Simulation summary

Within r2SCAN meta-GGA, MoLi6N4 (No. 137) is found to have a one-dimensional rms displacement of Li atoms at 298 K of 0.099 Å, a one-dimensional rms displacement of Mo atoms at 298 K of 0.055 Å and a one-dimensional rms displacement of N atoms at 298 K of 0.075 Å.
Within r²SCAN+U, α-VSr2O4 (No. 139) is found to have a one-dimensional rms displacement of Sr atoms at 298 K of 0.078 Å, a one-dimensional rms displacement of V atoms at 298 K of 0.061 Å and a one-dimensional rms displacement of O atoms at 298 K of 0.087 Å.
CrPt3O8 (No. 186) was studied in r2SCAN meta-GGA, where its one-dimensional rms displacement of Pt atoms at 298 K equals 0.053 Å, its one-dimensional rms displacement of Cr atoms at 298 K equals 0.059 Å and its one-dimensional rms displacement of O atoms at 298 K equals 0.071 Å.
Within r2SCAN meta-GGA, glaserite-type Mo2NaCs3O8 is found to have a one-dimensional rms displacement of Cs atoms at 298 K of 0.153 Å, a one-dimensional rms displacement of Na atoms at 298 K of 0.159 Å, a one-dimensional rms displacement of Mo atoms at 298 K of 0.127 Å and a one-dimensional rms displacement of O atoms at 298 K of 0.190 Å.
CdZn3O4 (P3m1) was studied in r2SCAN meta-GGA, where its one-dimensional rms displacement of Cd atoms at 298 K equals 0.119 Å, its one-dimensional rms displacement of Zn atoms at 298 K equals 0.095 Å and its one-dimensional rms displacement of O atoms at 298 K equals 0.099 Å.
Rh2Rb3Br9 (No. 194) was studied in r²SCAN+rVV10, where its one-dimensional rms displacement of Rb atoms at 298 K equals 0.182 Å, its one-dimensional rms displacement of Rh atoms at 298 K equals 0.125 Å and its one-dimensional rms displacement of Br atoms at 298 K equals 0.159 Å.
thulium disilicate (No. 12) was studied in r2SCAN meta-GGA, where its one-dimensional rms displacement of Tm atoms at 298 K equals 0.065 Å, its one-dimensional rms displacement of Si atoms at 298 K equals 0.062 Å and its one-dimensional rms displacement of O atoms at 298 K equals 0.087 Å.
modified spinel magnesium orthosilicate was studied in r2SCAN meta-GGA, where its one-dimensional rms displacement of Mg atoms at 298 K equals 0.065 Å, its one-dimensional rms displacement of Si atoms at 298 K equals 0.053 Å and its one-dimensional rms displacement of O atoms at 298 K equals 0.064 Å.
praseodymium oxyselenide (No. 164) was studied in r2SCAN meta-GGA, where its one-dimensional rms displacement of Pr atoms at 298 K equals 0.068 Å, its one-dimensional rms displacement of O atoms at 298 K equals 0.080 Å and its one-dimensional rms displacement of Se atoms at 298 K equals 0.078 Å.
scheelite-type BaWO4 (I41/a) was studied in r2SCAN meta-GGA, where its one-dimensional rms displacement of Ba atoms at 298 K equals 0.095 Å, its one-dimensional rms displacement of W atoms at 298 K equals 0.090 Å and its one-dimensional rms displacement of O atoms at 298 K equals 0.119 Å.
Within r2SCAN meta-GGA, AlLu3O6 (No. 36) is found to have a one-dimensional rms displacement of Lu atoms at 298 K of 0.062 Å, a one-dimensional rms displacement of Al atoms at 298 K of 0.063 Å and a one-dimensional rms displacement of O atoms at 298 K of 0.073 Å.
potassium dithioferrate (No. 15) was studied in r2SCAN meta-GGA, where its one-dimensional rms displacement of K atoms at 298 K equals 0.170 Å, its one-dimensional rms displacement of Fe atoms at 298 K equals 0.121 Å and its one-dimensional rms displacement of S atoms at 298 K equals 0.141 Å.
CoIn3 (P42/mnm) was studied in r2SCAN meta-GGA, where its one-dimensional rms displacement of Co atoms at 298 K equals 0.079 Å and its one-dimensional rms displacement of In atoms at 298 K equals 0.109 Å.
Within r²SCAN+rVV10, KHg(CN)2I (Cmcm) is found to have a one-dimensional rms displacement of K atoms at 298 K of 0.197 Å, a one-dimensional rms displacement of Hg atoms at 298 K of 0.184 Å, a one-dimensional rms displacement of C atoms at 298 K of 0.177 Å, a one-dimensional rms displacement of N atoms at 298 K of 0.208 Å and a one-dimensional rms displacement of I atoms at 298 K of 0.166 Å.
RuGaBiO6 (No. 102) was studied in r2SCAN meta-GGA, where its one-dimensional rms displacement of Bi atoms at 298 K equals 0.058 Å, its one-dimensional rms displacement of Ga atoms at 298 K equals 0.064 Å, its one-dimensional rms displacement of Ru atoms at 298 K equals 0.051 Å and its one-dimensional rms displacement of O atoms at 298 K equals 0.077 Å.
Within r2SCAN meta-GGA, RhNiP (No. 129) is found to have a one-dimensional rms displacement of Ni atoms at 298 K of 0.067 Å, a one-dimensional rms displacement of Rh atoms at 298 K of 0.072 Å and a one-dimensional rms displacement of P atoms at 298 K of 0.066 Å.
Within r2SCAN meta-GGA, vanadium mononitride (No. 109) is found to have a one-dimensional rms displacement of V atoms at 298 K of 0.041 Å and a one-dimensional rms displacement of N atoms at 298 K of 0.053 Å.
Within r2SCAN meta-GGA, ZnMg4O5 (No. 12) is found to have a one-dimensional rms displacement of Mg atoms at 298 K of 0.064 Å, a one-dimensional rms displacement of Zn atoms at 298 K of 0.068 Å and a one-dimensional rms displacement of O atoms at 298 K of 0.065 Å.
Within r2SCAN meta-GGA, Na5AuO4 (C2/m) is found to have a one-dimensional rms displacement of Na atoms at 298 K of 0.115 Å, a one-dimensional rms displacement of Au atoms at 298 K of 0.080 Å and a one-dimensional rms displacement of O atoms at 298 K of 0.100 Å.
Within r²SCAN+rVV10, AgYCa2Se4 (No. 10) is found to have a one-dimensional rms displacement of Ag atoms at 298 K of 0.219 Å, a one-dimensional rms displacement of Ca atoms at 298 K of 0.102 Å, a one-dimensional rms displacement of Y atoms at 298 K of 0.093 Å and a one-dimensional rms displacement of Se atoms at 298 K of 0.097 Å.
Bi2PbPo2S2 (No. 166) was studied in r²SCAN+rVV10, where its one-dimensional rms displacement of Pb atoms at 298 K equals 0.119 Å, its one-dimensional rms displacement of Bi atoms at 298 K equals 0.120 Å, its one-dimensional rms displacement of Po atoms at 298 K equals 0.110 Å and its one-dimensional rms displacement of S atoms at 298 K equals 0.113 Å.
AgSi2BO6 (C2/c) was studied in r2SCAN meta-GGA, where its one-dimensional rms displacement of Ag atoms at 298 K equals 0.139 Å, its one-dimensional rms displacement of Si atoms at 298 K equals 0.066 Å, its one-dimensional rms displacement of B atoms at 298 K equals 0.076 Å and its one-dimensional rms displacement of O atoms at 298 K equals 0.096 Å.
Within r2SCAN meta-GGA, Sr2BN2I (No. 11) is found to have a one-dimensional rms displacement of Sr atoms at 298 K of 0.115 Å, a one-dimensional rms displacement of B atoms at 298 K of 0.109 Å, a one-dimensional rms displacement of N atoms at 298 K of 0.120 Å and a one-dimensional rms displacement of I atoms at 298 K of 0.135 Å.
Within r2SCAN meta-GGA, tungsten aluminum boride MAB phase is found to have a one-dimensional rms displacement of W atoms at 298 K of 0.045 Å, a one-dimensional rms displacement of Al atoms at 298 K of 0.064 Å and a one-dimensional rms displacement of B atoms at 298 K of 0.063 Å.
silver orthosilicate (No. 86) was studied in r2SCAN meta-GGA, where its one-dimensional rms displacement of Ag atoms at 298 K equals 0.139 Å, its one-dimensional rms displacement of Si atoms at 298 K equals 0.104 Å and its one-dimensional rms displacement of O atoms at 298 K equals 0.123 Å.
Within r2SCAN meta-GGA, Be3ZnO4 (No. 121) is found to have a one-dimensional rms displacement of Zn atoms at 298 K of 0.066 Å, a one-dimensional rms displacement of Be atoms at 298 K of 0.069 Å and a one-dimensional rms displacement of O atoms at 298 K of 0.062 Å.
A-type praseodymium sesquioxide (No. 164) was studied in r2SCAN meta-GGA, where its one-dimensional rms displacement of Pr atoms at 298 K equals 0.073 Å and its one-dimensional rms displacement of O atoms at 298 K equals 0.092 Å.
Within r2SCAN meta-GGA, Tl2Eu (No. 194) is found to have a one-dimensional rms displacement of Eu atoms at 298 K of 0.136 Å and a one-dimensional rms displacement of Tl atoms at 298 K of 0.137 Å.
zirconium triselenide (No. 11) was studied in r²SCAN+rVV10, where its one-dimensional rms displacement of Zr atoms at 298 K equals 0.085 Å and its one-dimensional rms displacement of Se atoms at 298 K equals 0.103 Å.
15R-zinc sulphide was studied in r2SCAN meta-GGA, where its one-dimensional rms displacement of Zn atoms at 298 K equals 0.102 Å and its one-dimensional rms displacement of S atoms at 298 K equals 0.089 Å.
Within r2SCAN meta-GGA, double perovskite NbLuCa2O6 is found to have a one-dimensional rms displacement of Ca atoms at 298 K of 0.087 Å, a one-dimensional rms displacement of Lu atoms at 298 K of 0.063 Å, a one-dimensional rms displacement of Nb atoms at 298 K of 0.058 Å and a one-dimensional rms displacement of O atoms at 298 K of 0.086 Å.
Within r²SCAN+rVV10, K2CaMgSb2 (P-4m2) is found to have a one-dimensional rms displacement of K atoms at 298 K of 0.165 Å, a one-dimensional rms displacement of Ca atoms at 298 K of 0.116 Å, a one-dimensional rms displacement of Mg atoms at 298 K of 0.125 Å and a one-dimensional rms displacement of Sb atoms at 298 K of 0.117 Å.